DD-PBE0 on HSE06 geometries predicts that Be on Al's site next to Si on Al's site in wurtzite AlN [P63mc] (charge +1, spin 1/2, about Cs symmetry) has a net spin on all the Al atoms of 0.01 electrons, a net spin on all the Be atoms of 0.01 electrons, a net spin on all the N atoms of 0.98 electrons and a net spin on all the Si atoms of 0.00 electrons.
r2SCAN on HSE06 geometries predicts that a S-on-O substitution in alpha-Al$_{2}$O$_{3}$ (charge state +1, total spin 1/2, approximate point group C2) (remark: this charge is never the stable one) has a net spin on all the Al atoms of 0.03 electrons, a net spin on all the O atoms of 0.37 electrons and a net spin on all the S atoms of 0.60 electrons.